Calculated properties

crystal, space group, case, theory, "electronic density of states at the Fermi energy, N(EF) [states/(eV atom)]"
RuAl (ruthenium monoaluminide), "Pm3̄m, cubic", "palladium atoms randomly occupying ruthenium lattice sites, 6% of Ru sites, equivalent to 2.8 per 100 total lattice sites", r²SCAN on PBEsol geometries, 0.73